DFT results

formula; space group; method; theoretical density [g/cm^3]; electronic density of states at the Fermi level N(E_F) [per eV per atom]
TiZnAl2 intermetallic; No. 123; revTPSS; 4.66; 0.32